Calculated properties

crystal  symmetry  functional  result
Fr6RaCl8  Fm-3m  r2SCAN+rVV10  mean Bader basin volume (Fr) 44.8 Å³; mean Bader basin volume (Ra) 32.0 Å³; mean Bader basin volume (Cl) 39.2 Å³
monoclinic Y-Au-Zn compound YAu<sub>4</sub>Zn  No. 12  r²SCAN  volume 19.6 Å³ per atom